First-principles data

## AgNi4Ca2P3 (No. 115)
r²SCAN results
volume: 15.0 Å³ per atom